Calculated properties

Calculations on the reaction SiH3* → SiH2* + H* (decomposition of an adsorbed fragment; the group's H moves to a surface Si atom that is three or more bonds from its site) at the two atoms of one dimer (Si-SiH3 and Si-H) on otherwise clean Si(001)-2×1, with one Ge atom just under the site (2.36 nm² cell) with r2SCAN+rVV10 (remark: a bare dimer is flat rather than buckled in some state) yield a length of the newly formed H-Si bond in the product of 1.49 angstrom.